Simulation summary

| compound | symmetry | theory | theoretical band gap [eV] |
|---|---|---|---|
| orthorhombic BeMgH4 | Pnma | HSE | 4.97 |